crystal & symmetry & case & functional & remark & substitution energy [eV] \\
\hline
WMoO6 & P4mm & F substituting for O (next to 1 W), 1 in 24 & PBEsol & - & -1.3 \\
hexagonal MoSTe & P6$_{3}$mc & Sb incorporated on the Mo sublattice ($\mathrm{Sb_{Mo}}$), 1 out of 8 & PBE+D3(BJ) & - & 3.9 \\
HfZr & P-6m2 & Y substituting for Zr, 1 in 18 & r2SCAN & doubtful: it includes the strain energy of another functional's geometry & 0.4 \\
triclinic NbWS$_{3}$Se & P1 & P incorporated on the Se sublattice ($\mathrm{P_{Se}}$) (next to 2 Nb and 1 W), 1 out of 4 & r2SCAN+D3(BJ) & - & 1.6 \\
GaAlBi2 & P1 & Sb substituting for Bi (site 6 of 6), 1 in 12 & PBE+D3(BJ) & doubtful: it includes the strain energy of another functional's geometry & -0.4 \\
hexagonal gallium(II) sulfide & - & Cd incorporated on the Ga sublattice ($\mathrm{Cd_{Ga}}$), biaxial ε$_{∥}$ = -2.25% on (0001), doping level 1/16 & LDA & doubtful: it includes the strain energy of another functional's geometry & 1.6 \\
2H-lanthanum dibromide & - & Ti incorporated on the La sublattice ($\mathrm{Ti_{La}}$), 1 out of 8 & optB88-vdW & doubtful: it includes the strain energy of another functional's geometry & 1.9 \\
tetragonal Cd$_{6}$SnSb & P4/mmm & Pb incorporated on the Sn sublattice ($\mathrm{Pb_{Sn}}$), 1 out of 4 & PBEsol & - & 0.1 \\
InAlBAs3 & P3m1 & Cd substituting for In, 1 in 4 & MACE-MPA-0 (machine-learned potential) & - & 0.2 \\
rhombohedral NbWS$_{4}$ & R3m & Fe incorporated on the Nb sublattice ($\mathrm{Fe_{Nb}}$), 1 out of 4 & vdW-DF-cx & doubtful: it includes the strain energy of another functional's geometry & 1.6 \\
trigonal Pt$_{2}$Al$_{3}$ & P-3m1 & Ge incorporated on the Al sublattice ($\mathrm{Ge_{Al}}$) (11-fold site), 1 out of 18 & PBEsol & - & 1.2 \\
fcc platinum & - & substitutional Pd ($\mathrm{Pd_{Pt}}$), 1 out of 27 & LDA & doubtful: it includes the strain energy of another functional's geometry & -0.1 \\